First-principles data

| Crystal | Symmetry | Case | Method | Remark | Result |
|---|---|---|---|---|---|
| Ag2CdSnSe2S2 | C2 | - | TASK | - | calculated difference between the minimum direct gap and the fundamental gap with the TASK functional 0.00 eV |
| ordered CuGa0.5Al0.5Te2 | I-4 | - | Boltzmann equation in r2SCAN+rVV10 | - | relative coherence contribution to the lattice thermal conductivity at room temperature (BTE, r2SCAN) 0.58 %; r2SCAN Boltzmann-transport lattice thermal conductivity anisotropy (highest/lowest direction) at room temperature 1.01; smallest principal value of the lattice thermal conductivity tensor at room temperature from the Boltzmann transport equation with r²SCAN 12.12 W/mK; r2SCAN Boltzmann-equation mean phonon linewidth relative to frequency at room temperature 0.99 %; BTE-calculated mean phonon thermal conductivity κ_ph at room temperature using the r²SCAN functional 12.20 W/mK |
| copper cadmium aluminum sulfide (CuCdAlS3) | Cm | - | AMSET without the carriers' screening of phonons (r2SCAN's bands fitted to HSE06's, with spin-orbit coupling) | - | POP share of the total hole scattering rate at 600 K (pure crystal) 92 %; ratio of the maximum p-type power factor along the best axis to the worst-axis power factor at the same carrier concentration (AMSET, 600 K) 60.4; maximum p-type power factor along the best axis at 600 K from AMSET 21.3 μW/(cm K²); electrical conductivity σ computed with AMSET for 10¹⁹ cm⁻³ hole doping at 600 K 12 S/cm; μ_p from AMSET at 600 K and 10¹⁹ holes/cm³ 7 cm² V⁻¹ s⁻¹ |
| tetradymite-type Bi2Te2Se | - | - | phonons at Γ and the response to a field (r2SCAN+rVV10) | - | relative permittivity ε_r (static, AMSET input) 60.2; effective phonon energy for polar optical scattering 18 meV |
| Ti-V-Cu compound TiVCu | P4/nmm | - | r2SCAN meta-GGA | - | shear modulus G 62 GPa; tensile modulus 160 GPa |
| strontium chromium rhenium oxide (SrCrReO6) | P312 | (11-21) surface plane | r2SCAN meta-GGA | - | surface energy γ 0.9 J/m^2 |
| Sr3Ge2As4 | P21/c | - | r2SCAN+rVV10 | without LO-TO splitting | top zone-centre optical mode 281 cm⁻¹ |
| Ho-Mg compound Ho2Mg | Cmcm | - | r2SCAN+rVV10, for the best-conducting or the mean polarisation | above a zero of ε1 at 1.33 eV that is too damped to count | energy ħω_pl of the lowest plasma resonance (highest-conductivity or mean polarisation) 11.93 eV |
| Mg8V5O16 | P1 | - | r2SCAN+U | - | calculated Kane parameter E_p for the transition across the lowest direct bandgap 0.01 eV; calculated absorption onset relative to the band gap 0.00 eV; birefringence at 589 nm 0.122; refractive index n (λ = 589 nm) 1.99 |
| lithium tin sulfide (Li2SnS3) | Cc | (001) surface plane | r2SCAN+rVV10 | - | surface energy γ 0.5 J/m^2 |
| SrV2(P2O7)2 | P-1 | - | r2SCAN+U | the magnetic order is undecided | maximum atomic magnetic moment μ_max 1.55 μB; net magnetization 0.18 T; min(E_non-FM) − E_FM 0.0 meV per magnetic atom |
| SrGa2Se2S2 | Fddd | - | r2SCAN+rVV10 | - | volume per atom 25 Å³ per atom |